DFT results

| compound | case | theory | remark | out-of-plane electric field in the film (negative if it opposes the polarization) [MV/cm] |
|---|---|---|---|---|
| W/o-Hf0.5Zr0.5O2/W stack in short circuit ((001)-oriented Pca2_1 film, (110)-oriented metal) | 8 cation layers thick, ordered alloy, bcc W strained to match the film, abrupt interfaces, single domain, polarization relative to cubic fluorite, 1/2 extra N per outermost cation at the top interface, P pointing away from that interface | PBEsol on r²SCAN+rVV10 geometries | not checked against measurements | 1.7 |
| Mo/o-ZrO2/Mo stack in short circuit ((001)-oriented Pca2_1 film, (110)-oriented metal) | 8 cation planes thick, bcc Mo strained to fit the film, abrupt single-domain model, polarization counted from cubic fluorite, with 1 O added for each outermost cation at its top interface, polarized away from the top interface | PBEsol on r²SCAN+rVV10 geometries | not checked against measurements | -1.3 |
| polar o-phase (Pca21) Hf0.5Zr0.5O2 (111) layer between two grounded Ir (111) contacts | 6 cation planes thick, ordered alloy, fcc Ir strained to fit the film, abrupt single-domain model, polarization counted from cubic fluorite, with 1/2 O removed for each outermost cation at its top interface, polarized toward the top interface | LDA on r²SCAN+rVV10 geometries | not checked against measurements | -0.6 |
| Ru(0001)/w-Al0.67Sc0.33N(0001)/Ru(0001) junction in short circuit | 8 cation planes thick, ordered alloy with zigzag chains of the rarer cation, hcp Ru strained to fit the film, abrupt single-domain model, with 1/3 N removed for each outermost cation at its top interface, polarized away from the top interface | PBEsol on r²SCAN+rVV10 geometries | not checked against measurements | 2.4 |